With r2SCAN+rVV10, we obtain for charge-compensated Y/Ce co-doped polar orthorhombic ZrO<sub>2</sub> (Pca2_1) with Y on 12.5% and Ce on 6.25% of cation sites and vacancies on 3.12% of O sites (stress-free, one quasi-random Zr26Y4Ce2O62 cell, uniform polarization reversal through the tetragonal structure) (remark: the polar phase is strongly distorted; includes an atom's hop to another site) a mean travel of the anions relative to the cations of 0.333 Å and an effective charge of an anion over its travel of -1.99 e. Calculations on polar orthorhombic (Pca21) Hf0.5Zr0.5O2 with Cd on 9.38% of the cation sites and compensating vacancies on 4.69% of the O sites (stress-free, one quasi-random Zr15Hf14Cd3O61 cell, uniform polarization reversal with oxygen crossing the cation planes, through Pbcm) with r2SCAN+rVV10 (remark: the polar phase is strongly distorted; a more distorted form of the stress-free polar phase is lower) yield a mean travel of the anions relative to the cations of 0.799 Å and an effective charge of an anion over its travel of -1.99 e. With r2SCAN+rVV10, we obtain for Sc-doped polar orthorhombic Hf<sub>0.5</sub>Zr<sub>0.5</sub>O<sub>2</sub> (Pca2₁) with Sc on 6.25% of cation sites and charge-compensating vacancies on 1.56% of O sites ((111) film at -3% biaxial strain, one quasi-random Hf15Zr15Sc2O63 cell, uniform polarization reversal with oxygen crossing the cation planes, through Pbcm) a mean travel of the anions relative to the cations of 0.717 Å and an effective charge of an anion over its travel of -2.01 e. Calculations on polar orthorhombic (Pca21) ZrO2 with Sr on 3.12% of the cation sites and compensating vacancies on 1.56% of the O sites ((111) film at -1% biaxial strain, one quasi-random Zr31SrO63 cell, uniform polarization reversal with the polar and spacer layers swapping roles) with r2SCAN+rVV10 yield a mean travel of the anions relative to the cations of 0.549 Å and an effective charge of an anion over its travel of -1.97 e.